DFT results

| crystal | space group | case | method | result |
|---|---|---|---|---|
| wurtzite-derived Mg₂PN₃ | - | niobium replacing magnesium (Nb_Mg), 1 out of 12 | HISS | calculated HOMO-LUMO gap 2.142 eV; net spin magnetisation per cell 3 Bohr magnetons; maximum site-projected spin moment 1.508 Bohr magnetons |
| ZrNb₂WN₄ | P3m1 | molybdenum replacing niobium (Mo_Nb) (site 1 of 2), 1 out of 8 | r²SCAN | substitution energy E_sub 1.83 eV |